Computed values

the reaction Al(iPr-amd)* → Al* + iPr-amd* on Al/Cu-terminated η2-CuAl(001) (axes b < c < a), iPr-amd: N,N'-diisopropylacetamidinate | optB88-vdW//rev-vdW-DF2 (remark: this method puts whole depositions too far uphill) | reaction energy with each species adsorbed separately: -0.51 eV
surface CoH(PF3)4 splitting into CoH(PF3)3 and PF3, all adsorbed, on Co/Si-terminated CoSi(100) precovered with 6.4 Cl per nm², periodic surface cell of 1.56 square nanometres | r2SCAN+rVV10//rev-vdW-DF2 (remark: the same calculation in rev-vdW-DF2 missed its lab check on clean surfaces' barriers; the energy of spin polarization is rev-vdW-DF2's; the slab's lower magnetic state isn't used; the clean surface's value is doubtful) | ΔETS relative to the clean surface (gas-phase reference for both): 1.27 eV
alpha-alumina, (Hf_Al + Hf_Al) complex, charge -1, spin 1/2, about Ci symmetry, nucleus: O with 2 Al at 1.74 to 1.83 Å and 2 Hf at 2.09 to 2.11 Å, 2.09 Å from the atom with the most spin, mean of 2 alike | DFT-HSE06 | ¹⁷O principal hyperfine coupling constant (smallest in magnitude): 4.03 MHz | ¹⁷O HFC principal value Aii (second largest in magnitude): 4.34 MHz | principal component of A(¹⁷O) with the largest absolute value: -7.34 MHz | core-polarisation term of the isotropic ¹⁷O HFCC: 2.90 MHz
ordered Ga0.25Al0.75P in P-43m, Ni_Al center, ordered alloy | DFT-HSE06 (remark: less sure for a partly filled d or f shell; this method missed its lab check) | charge-state transition level (0/−1) referenced to the VBM: 0.60 eV | charge-state transition level (0/−1) under the CBM: 1.71 eV
rutile tin dioxide in P42/mnm, (Al_Sn + Sb_Sn) complex, most favourable atomic arrangement for each defect charge | DFT-HSE06 (remark: not checked against measurements) | ΔEf (q = 0) at a hydrostatic volume change ΔV/V0 = -1.5%: -211 meV | ΔEf (q = 0) at a hydrostatic volume change ΔV/V0 = +1.5%: 198 meV | strain-induced shift in formation energy under -2% in-plane biaxial strain on (001), charge state q = 0: -282 meV | strain-induced shift in formation energy under +2% in-plane biaxial strain on (001), charge state q = 0: 205 meV | formation energy at -1% strain under [100] uniaxial stress relative to the unstrained crystal, charge state 0, energetically most favourable orientation: -25 meV | formation energy at +1% strain under [100] uniaxial stress relative to the unstrained crystal, charge state 0, energetically most favourable orientation: 26 meV
wet-etch step in which aqueous F⁻ breaks the Si-N bond of the SiBN cluster model SiF3-NHBH2, 1 M etchant, 3 more waters treated explicitly, associative channel | PBE0-D3(BJ)/SMD//B3LYP-D4 (remark: this method missed its lab check) | Gibbs energy change ΔG for forming the prereaction complex from the separated reactants at 25 °C: 21.7 kJ/mol | ΔG for forming the first intermediate, an adduct, from the separate reactants at 25 °C: -22.7 kJ/mol | ΔG_TS2 relative to the free reactants (Si-O bond forming, T = 25 °C): -1.3 kJ/mol | Gibbs energy ΔG of the 2nd intermediate (addition complex) relative to the infinitely separated reactants at 25 °C: -6.6 kJ/mol | G(TS3) − G(separated reactants) at 25 °C for Si–N bond breaking with 3 H transfers: 47.7 kJ/mol | free energy of the product complex with respect to the isolated reactants at 25 °C: -67.2 kJ/mol
gallium zinc oxide (amorphous, 1 Ga per 1 Zn), Ga atom (neighbours O at 1.85, 1.87 and 1.90 Å; H at 1.63 Å; nearest metal Zn at 2.95 Å; 1.63 Å from the defect) at an O vacancy holding one H (charge 0; as H on metal; the missing O was bonded to 3 Ga; nearest metals Ga at 1.9 Å, Ga at 2.0 Å, Ga at 2.4 Å, Zn at 2.9 Å and Zn at 3.4 Å) | HSE06 on r2SCAN geometries (remark: a learned potential made the glass; it may ionize in a larger cell; this form is never the stable one in HSE06) | Ns↑ − Ns↓ in the atom's PAW sphere: 0.074 electrons | p contribution to the atom's net spin in its projector augmented-wave (PAW) sphere: 0.049 electrons | d contribution to the atomic spin moment inside the PAW sphere: 0.002 electrons
am-InGaZnO4, In atom (neighbours O at 2.04, 2.13, 2.13, 2.16, 2.28 and 2.65 Å; nearest metal Ga at 2.93 Å; 6.49 Å from the defect) at an O vacancy holding one H (charge 0; as H on metal; the missing O was bonded to 3 In and 1 Zn; nearest metals Zn at 1.8 Å, In at 2.2 Å, In at 2.4 Å, In at 2.6 Å and Zn at 3.0 Å) | LAK on r2SCAN geometries (remark: not checked against measurements; a learned potential made the glass; it may ionize in a larger cell; the isotropic part lacks core polarization; this form is never the stable one in HSE06) | isotropic ¹¹⁵In HFCC: 59.8 MHz | ¹¹⁵In HFCC (smallest-magnitude principal component): 58.4 MHz | A_mid(¹¹⁵In) (hyperfine principal value of intermediate magnitude): 58.7 MHz | ¹¹⁵In hyperfine coupling tensor principal component (largest in magnitude): 62.5 MHz
SiH3SiHSiH2* dissociation into SiH2SiH* and SiH3* on the Co/Si-terminated CoSi2(110) surface | r2SCAN+rVV10//rev-vdW-DF2 (remark: the same calculation in rev-vdW-DF2 missed its lab check; the saddle is mainly another motion than the bond's breaking) | activation energy from the adsorbed reactant: 0.10 eV
otherwise hydrogen-terminated Si(110) surface, band of the antisymmetric C-H stretch of CH3 bonded to Ge (2 modes per cell) at the reacting site before the step CH3* + H* → CH4(g) (at two bonded surface atoms (Ge-CH3 and Ge-H)), slab model with a cell area of 1.3 nm² | rev-vdW-DF2 | harmonic freq. (intensity-weighted avg.): 3044 cm-1
beta-Si3N4 in P63/m, interstitial Zn, neutral, averaged over directions | r2SCAN + T-matrix and Boltzmann transport (remark: this method missed its lab check; this method makes the pure crystal's conductivity far too high; rough, as an atom is too loosely held to be harmonic) | lattice thermal conductivity κL (300 K, 1e17 defects/cm³): 205 W/m-K | phonon heat conductivity for 1 × 10¹⁸ defects per cubic centimetre at room temperature: 202 W/m-K | lattice thermal conductivity κl (300 K, 1e19 defects/cm³): 184 W/m-K | lattice contribution to the thermal conductivity at room temperature with 1 × 10²⁰ defects per cm³: 117 W/m-K | 300 K lattice thermal conductivity at a defect density of 1E21 cm-3: 43.8 W/m-K
RhCl3 adsorbed on Si-terminated MnP-type RhSi(011) (axes b < a < c) precovered with 7.6 CH3 per nm², periodic surface cell of 1.58 square nanometres | RPBE//rev-vdW-DF2 (remark: the same calculation in rev-vdW-DF2 missed its lab check on clean surfaces; the layer rearranges into a higher form than its reference, and a lower one may exist; an adsorbed state may be short-lived; it may split as it lands; the search may have missed a lower arrangement of the layer) | E_ads − E_ads(clean surface), positive if weaker: 3.54 eV
aqueous cleavage of the Si-B bond of Si(OH)3-BH3⁻ (a cluster model of boron-doped silicon) by F⁻, microsolvated by 3 additional H2O, c(etchant) = 1 mol/L, dissociative path | DLPNO-CCSD(T)/CBS//B3LYP-D4 plus ωB97M-V/SMD solvation (remark: this method missed its lab check; continuum solvation is poor at so high a charge) | Δ‡G at 25 °C (greatest increase from the reactants or any preceding local minimum): 157.3 kJ/mol | common logarithm of the transition-state theory (TST) rate per bond per second in 1 molar etchant at 25 °C: -14.8
the reaction Al(CH3)3Cl* → Al(CH3)2Cl* + CH3* on Al-terminated Ni2Al3(10-11) | harmonic transition-state theory on rev-vdW-DF2 (remark: this method missed its lab check on barriers; no saddle, as the path falls straight to the products) | lg(k_fwd/s⁻¹) at 200 °C: 9.8 | lg(k_fwd/s⁻¹) at 300 °C: 10.0 | lg(k_fwd/s⁻¹) at 400 °C: 10.1 | log10 of the reverse rate constant in s⁻¹ at 300 °C, per site at unit coverages: 2.9
amorphous SiO2 with 4.1 F per nm², etch step (*O)SiF3 + H(g) → *O• + SiHF3(g) (H• breaking the last Si-O back bond, from the Si side; once the site has reacted with 2 HF), at a site where one Si atom starts bonded to F at 1.56, F at 1.57, F at 1.57, O at 1.60 Å, 1.45 nm² cell | r2SCAN+rVV10 (remark: one patch of a glass that a learned potential made; one site of one small amorphous model; other bonds change too; the surface is metastable, as it has a lower form) | ZPE(TS) − ZPE(adsorbed state): 0.11 eV | zero-point correction to the apparent activation barrier, measured from the separated reactants: 0.14 eV | zero-point vibrational energy correction to the overall reaction energy, separated reactants to separated products: 0.14 eV
uncharged aqueous species [Hf(C5HF6O2)(OH)3(H2O)], octahedral, singlet, ligand bound by 2 carbonyl O; ligand, in any protonation state: hexafluoroacetylacetonate | ωB97M-V/SMD//B3LYP-D4 with 12 explicit outer waters | net IAO charge on the outer-sphere waters: 0.10 e
charge-compensated Pr-doped tetragonal ZrO2 (P42/nmc) with Pr on 18.8% of cation sites and vacancies on 4.69% of O sites, stress-free, Zr26Pr6O61 SQS supercell, one configuration | DFT-r2SCAN (remark: not checked against measurements; the tetragonal cell is distorted, and is tetragonal only on average; nearer to cubic than to tetragonal) | mean optical dielectric constant: 4.89
Co(CH2CHCH2)(CO)3(g) + 3 O2(g) = Co(s) + 3 CO2(g) + 3 CO(g) + (5/2) H2(g) | ωB97M-V with measured sublimation enthalpies (remark: this method missed its lab check) | reaction enthalpy at 298 K: -12.49 eV
charge-compensated Lu-doped tetragonal ZrO2 (P42/nmc) with Lu on 6.25% of cation sites and vacancies on 1.56% of O sites, Zr30Lu2O63 SQS supercell, one configuration, matched to the polar phase's (001) plane at -2% biaxial strain, own lowest-energy orientation | DFT-r2SCAN (remark: the same calculation in r2SCAN+rVV10 missed its lab check) | film energy relative to the polar orthorhombic phase (Pca2_1) film: -2.0 meV per formula unit
adsorbed NH3 on Mo(321) with preadsorbed (CH3)3CN at 3.0 per nm², periodic surface cell of 1.67 square nanometres | optB88-vdW//rev-vdW-DF2 (remark: the same calculation in rev-vdW-DF2 missed its lab check on clean surfaces; the layer rearranges into a lower form than its reference; the search may have missed a lower arrangement of the layer; the clean surface's cell may differ in width) | E_ads − E_ads(clean surface), positive if weaker: 0.16 eV
molybdenum disulfide in P63/mmc, 2H phase, stretched in the [0001] direction, transverse and shear stresses relaxed | rev-vdW-DF2 (remark: not checked against measurements) | engineering tensile strain at peak stress: 10 %
diamond (carbon), (Be_C + O_C) complex, charge -1, spin 1/2, about Cs symmetry, nucleus: C with 4 C at 1.53 to 1.55 Å, 2.32 Å from the atom with the most spin, mean of 2 alike | r2SCAN on HSE06 geometries (remark: in a test radical the isotropic part was over 25% off the all-electron value) | ¹³C isotropic hyperfine parameter a_iso: 46.9 MHz | ¹³C anisotropic hyperfine parameter b (A∥ = a + 2b): 4.59 MHz
ferroelectric o-phase (Pca21) Hf0.5Zr0.5O2 (001) layer between two grounded Ti-terminated TiN (111) contacts, 8 cation planes thick, ordered alloy, rock-salt TiN strained to fit the film, abrupt single-domain model, polarization counted from cubic fluorite, with 1/2 O removed and 1/2 N added for each outermost cation at its top interface, polarized away from the top interface | LDA on r2SCAN+rVV10 geometries (remark: the same calculation in HSE06 missed its lab check; the film became distorted at an interface) | electron SBH at the interface on the tail side of the polarization vector: 0.94 eV | conduction-band offset from the electrode Fermi level (P toward the interface): 0.31 eV | hole Schottky barrier height with polarization pointing away from the interface: 3.01 eV | Φp (P pointing toward the interface): 3.65 eV
bare (111) facet of CuO, reaction CuCl2(NH3)2* + 2 H* (on O) → Cu vacancy holding 2 H + CuCl2(NH3)2(g) at a top Cu atom (originally bonded to 3 O), in-plane supercell area: 1.39 nm2 | rev-vdW-DF2//r2SCAN+rVV10 (remark: not checked against measurements; a state may be metastable; an electron also moves, which the equation doesn't show; another spin state is close in energy; its electronic state is in doubt; r2SCAN+rVV10 distorts this crystal's cell) | energy to desorb the etch product: 2.38 eV